{"compound": "NdB₆", "space_group": "Pm-3m, no. 221", "method": "LAK", "incompressibility [GPa]": 180, "experiment": "bulk modulus 205 GPa (200 K, from elastic constants)"}